Calculations on Ru(0001) with adsorbed SiH₂Cl₂ and no other surface species or termination layer (coverage 0.99 per nm², reacted: split into SiCl2 (on Ru) and 2 × H (on Ru), 2 Si-H bonds opened) with vdW-DF2 yield a shortest bond from adsorbate Si to surface Ru of 2.38 Å.
With r2SCAN+rVV10, we obtain for clean RuAl(110) with adsorbed SiH₄ (coverage 1.00 per nm², reacted: split into SiH2 (on Ru) and 2 × H (on Ru), 2 Si-H bonds opened) a shortest bond from adsorbate Si to surface Ru of 2.39 Å and a shortest bond from adsorbate H to surface Ru of 1.77 Å.
With rev-vdW-DF2, we obtain for SiF adsorbed on CsCl-type RuSi(110) with Ru/Si termination a shortest bond from adsorbate Si to surface Ru of 2.29 Å, a shortest bond from adsorbate Si to surface Si of 2.80 Å and a F-Si bond length within the adsorbate of 1.60 Å.